Gd-substituted Al₀.₇₅Sc₀.₂₅N in the rocksalt structure (Gd cation-site fraction 2.08%), fully relaxed, single Al₃₅Sc₁₂GdN₄₈ SQS | DFT (PBEsol) (remark: not checked against measurements) | unit-cell dimension a: 4.198 Å